According to r²SCAN+rVV10, Cr-substituted Pbca Hf0.5Zr0.5O2 (antipolar orthorhombic), Cr/(all cations) = 12.5%, compensating O vacancy site fraction = 3.12% (zero pressure, one Hf14Zr14Cr4O62 SQS) has a Q_Bader(Cr), mean of 1.87 e, a Q_Bader(Hf), mean of 2.72 e, a Q_Bader(Zr), mean of 2.68 e and a Q_Bader(O), mean of -1.34 e.